Sc$_2$O$_3$ (scandia) (R$\bar{3}$, rhombohedral) by r2SCAN+D3(BJ) => formation enthalpy -3.8 eV per atom; vs experiment: Sc2O3 (Ia-3): formation enthalpy -1906.7 kJ/mol (298 K)
Na$_2$InNbO$_4$ (I$\bar{4}$2m, tetragonal) by r2SCAN+D3(BJ) => formation enthalpy -2.1 eV per atom
ScPtF6 (P-1) by r²SCAN => formation enthalpy -2.7 eV per atom
Ru$_3$Ga (Fm$\bar{3}$m, cubic) by r2SCAN+rVV10 (remark: doubtful: it includes the strain energy of another functional's geometry) => formation enthalpy 0.0 eV per atom
MoAu$_3$ (R$\bar{3}$m, rhombohedral) by MACE-MPA-0 (machine-learned potential) => formation enthalpy 0.2 eV per atom
Hf$_2$Ta$_3$N$_4$ (P$\bar{3}$m1, trigonal) by HSE (remark: doubtful: it includes the strain energy of another functional's geometry) => formation enthalpy -1.3 eV per atom
BaSrZnMoO$_6$ (F$\bar{4}$3m, cubic) by GGA-PBEsol => formation enthalpy -2.5 eV per atom
RbCuS (Cmcm, orthorhombic) by GGA-PBEsol => formation enthalpy -0.7 eV per atom
ordered In$_{0.2}$Ga$_{0.2}$Al$_{0.6}$P (R3m, rhombohedral) by GGA-PBEsol => formation enthalpy -0.5 eV per atom
CuAgCdSnSSe$_3$ (P1, triclinic) by r2SCAN+D3(BJ) (remark: doubtful: it includes the strain energy of another functional's geometry) => formation enthalpy -0.4 eV per atom
NaFePb$_2$O$_6$ (R3, rhombohedral) by r2SCAN+rVV10 => formation enthalpy -1.3 eV per atom
SrTi$_2$C$_2$ (I4/mmm, tetragonal) by MACE-MPA-0 (machine-learned potential) => formation enthalpy -0.2 eV per atom
CuHf$_2$P$_3$ (P$\bar{4}$m2, tetragonal) by HSE => formation enthalpy -0.8 eV per atom
Y$_2$CuTe (R3m, rhombohedral) by HSE => formation enthalpy -0.8 eV per atom
LaPdGa$_2$Si (Imm2, orthorhombic) by vdW-DF3-opt2 => formation enthalpy -0.7 eV per atom
ZrAu$_2$Al (P6$_3$/mmc, hexagonal) by r²SCAN => formation enthalpy -0.6 eV per atom